Mn2Ir2Al (R-3m) by DFT-r2SCAN → heat of formation -0.6 eV/atom